| formula | system | method | remark | result |
|---|---|---|---|---|
| α-cristobalite SiO2(101) with 4.9 single Si-OH groups per nm² | reaction O-SiH2(NHtBu)* → O-SiH2(NH2)* + Me2C=CH2 (alkene elimination; following O-H* + SiH2(NHtBu)2 → O-SiH2(NHtBu)* + tBuNH2; the grafted Si is bonded to one O of the surface), 1.63 nm² cell | HSE06-D3(BJ)//r²SCAN+rVV10 | not checked against measurements | activation barrier 2.07 eV; reverse barrier (from the adsorbed products) 1.46 eV |
| a-Si3N4 with 4.3 NH2/nm² and 4.3 NH/nm² | reaction C3H7Cl2Si* + H* → C3H8 + Cl2Si* at a full inhibitor layer of trichloro(propyl)silane (bound by Si(nPr)Cl3 + H* → SiC3H7Cl2* + HCl; 2.6 per nm²), 1.16 nm² cell | optB88-vdW//r²SCAN+rVV10 | r2SCAN+rVV10 missed its lab check on layers' densities and losses; its edge-sharing tetrahedra may be unusually reactive; one patch of a glass that a learned potential made; the slab has a lower form | activation barrier 3.29 eV; reaction energy (to the adsorbed products) 0.58 eV; reaction energy (to the separated products) 0.72 eV; desorption energy of the gaseous product 0.15 eV |
| Si(110) surface with its remaining dangling bonds terminated by H | reaction H2S(g) → SH* + H* (dissociative adsorption) at two bonded surface atoms (bare Si and bare Si), 1.25 nm² cell | HSE06-D3(BJ)//r²SCAN+rVV10 with a ωB97M-V cluster correction | r2SCAN+rVV10 missed its lab check on barriers | activation barrier (from the adsorbed state) 0.34 eV; transition-state energy (relative to the separated reactants) -0.54 eV; reverse barrier 2.26 eV |
| clean Si(001)-(2×1) | reaction AsH2C(CH3)3(g) → AsHC(CH3)3* + H* (dissociative adsorption) at the two atoms of one dimer (bare Ge and bare Ge), 2.36 nm² cell | rev-vdW-DF2//r²SCAN+rVV10 | r2SCAN+rVV10 missed its lab check on barriers | activation barrier (from the adsorbed state) 0.77 eV; transition-state energy (relative to the separated reactants) -0.45 eV; reverse barrier 1.19 eV |
| amorphous Al2O3 surface with an OH density of 7.2 nm⁻² | reaction O-[C3H9Si]* + Mo(NtBu)2(NMe2)2 → O-Mo(NtBu)2(NMe2)* + [C3H9Si]NMe2 (Mo(NtBu)2(NMe2)2 = bis(tert-butylimido)bis(dimethylamido)molybdenum) at a full inhibitor layer of (dimethylamino)trimethylsilane (bound by SiMe3(NMe2) + H* → SiC3H9* + C2H7N; 2.7 per nm²), less one molecule per cell,, 1.11 nm² cell | rev-vdW-DF2//r²SCAN+rVV10 | not checked against measurements; crowded by its periodic images; one patch of a glass that a learned potential made; the slab has a lower form | activation barrier (from the adsorbed state) 1.72 eV |
| amorphous HfO2 surface with an OH density of 6.7 nm⁻² | reaction EtSH → SEt* + H* (by S-H scission; EtSH = ethanethiol), 1.19 nm² cell | rev-vdW-DF2//r²SCAN+rVV10 | r2SCAN+rVV10 missed its lab check on barriers; one patch of a glass that a learned potential made; other bonds change too | activation barrier (from the adsorbed state) 0.39 eV; transition-state energy (relative to the separated reactants) -0.42 eV |
| bare Mo(110) | reaction SiMe3(OMe) → SiMe3* + OMe* (SiMe3(OMe) = methoxytrimethylsilane), 1.12 nm² cell | rev-vdW-DF2//r²SCAN+rVV10 | r2SCAN+rVV10 missed its lab check on barriers | activation barrier (from the adsorbed state) 0.42 eV; transition-state energy (relative to the separated reactants) -0.43 eV |
| pristine TiN(100) | reaction Ru(EtCp)2 → Ru(EtCp)* + EtCp* (Ru(EtCp)2 = bis(ethylcyclopentadienyl)ruthenium), 1.16 nm² cell | rev-vdW-DF2//r²SCAN+rVV10 | r2SCAN+rVV10 missed its lab check on barriers; a structure isn't fully relaxed; its electronic state is in doubt | activation barrier (from the adsorbed state) 2.15 eV |